{"formula": "Mg-substituted rocksalt SrO (2 Mg_Sr per 16-f.u. cell)", "case": "single quasirandom supercell with Cm symmetry at zero stress", "xc": "r2SCAN+rVV10", "remark": "not checked against measurements", "mean bond length of Mg [Å]": 2.140, "shortest bond of Mg [Å]": 2.048, "effective coordination number of Mg": 3.6, "largest displacement of Mg from its ideal site [Å]": 0.52, "mean bond length of Sr [Å]": 2.544, "shortest bond of Sr [Å]": 2.468}
{"formula": "rocksalt MgO/ZnO (001) superlattice", "case": "alternating 1 and 1 cation layers, stress-free, space group P4/mmm", "xc": "r2SCAN+rVV10", "remark": "not checked against measurements", "mean bond length of Mg [Å]": 2.113, "shortest bond of Mg [Å]": 2.111, "effective coordination number of Mg": 6, "largest displacement of Mg from its ideal site [Å]": 0.00, "mean bond length of Zn [Å]": 2.113, "shortest bond of Zn [Å]": 2.111}